Within MACE-MPA-0 (machine-learned potential), the (010) Zr$_2$IrPtSi$_2$ surface (Pmn2$_1$) (13.1 Å thick film) is found to have a surface energy σ of 2.2 J m-2.
Within HISS, the (110) surface of Ti2MoAu (Fm-3m) (11.1 Å film) (remark: doubtful: it includes the strain energy of another functional's geometry) is found to have a surface energy σ of 2.2 J m-2.
the (100) FeNi$_5$Ga$_2$ surface (I4/mmm) (3.7 Å thick film) was studied in HSE (remark: doubtful: it includes the strain energy of another functional's geometry), where its surface energy σ equals 1.6 J m-2.
Within BEEF-vdW, the (101) Ca$_4$AlSn$_3$ surface (I4/mcm) (13.3 Å thick film) (remark: doubtful: it includes the strain energy of another functional's geometry) is found to have a surface energy σ of 0.8 J m-2.
the (010) bismuth tantalate surface (Cm) (5.9 Å thick film) was studied in r²SCAN, where its surface energy σ equals 0.5 J m-2.
Within HSE, the (311) α-polonium surface (7.0 Å thick film) (remark: doubtful: it includes the strain energy of another functional's geometry) is found to have a surface energy σ of 0.3 J m-2.
the (100) NiAg$_2$Zn$_5$ surface (I4/mmm) (10.0 Å thick film) was studied in HSE (remark: doubtful: it includes the strain energy of another functional's geometry), where its surface energy σ equals 1.0 J m-2.
The (110) surface of MgIr2In (Fm-3m) (6.7 Å film) was studied in HISS (remark: doubtful: it includes the strain energy of another functional's geometry), where its surface energy σ equals 2.0 J m-2.